DFT results

compound  symmetry  theory  calculated band gap [eV]
Ca2Pd2AgAu5  P4/mbm  r2SCAN meta-GGA  0.00
Na₂MgPuTe₄  P2/m  HSE06 hybrid DFT  0.25
VNiPd₁₄  P4/mmm  r2SCAN meta-GGA  0.00
Cs₂VBr₂Cl₄  I4/mmm  HSE06 hybrid DFT  1.96